Crystal; Space group; System; Functional; Remark; Result
RhBaGe3; I4mm; -; HSE06; doubtful: it includes the strain energy of another functional's geometry; formation energy from the elements -0.63 eV/atom
ordered GaP0.2Sb0.8; I-4; -; r2SCAN; -; formation energy from the elements -0.27 eV/atom
PbBa2F6; Immm; +1.6% biaxial (010) strain at constant perpendicular cell length; HSE06; -; "calculated minimum vertical band gap 6.729 eV; strain energy Es 4.155 meV/atom; direction-averaged in-plane stress σip (positive for tension) 2.103 GPa"
ordered HgSe0.75Te0.25; R3m; -2.4% (11-20) biaxial strain; HSE06; -; "strain energy Es 8.573 meV/atom; direction-averaged in-plane stress σip (positive for tension) -1.871 GPa"